Formula  Symmetry  System  Theory  Remark  E − E(parallel-spin start) [meV per Co atom]
Ir3Co  Imm2  spins 120° spiral  r2SCAN  doubtful  152.1
Ir5Co  C2/m  spins 120° spiral  BLYP  doubtful  52.43
monoclinic BaCoSeSO8  No. 8  up-up-down spin configuration  HSE06  doubtful  5.408
tetragonal Ir2CoPt  No. 99  spiral order, spins rotating in 90° steps  PBEsol  doubtful  60.74